indium monoselenide, two-dimensional structure, parallel bilayer, Se-on-Se stacking / LDA / binding energy of the two layers: 0.075 J/m²